First-principles data

Formula	Space group	System	Functional	Remark	Hole mass (harmonic mean over directions) [m_e]
AlGe2TaO6	Fm-3m	at a pressure of 7.5 GPa	LDA	-	0.393
Ti3ZrSr4O12	Pmmm	at a pressure of 4 GPa	PBEsol	-	1.238
Al4InN5	Immm	-	LDA	-	1.583
ordered Mg0.75Zn0.25O	Pm-3m	-	revPBE+U+D4	doubtful	0.998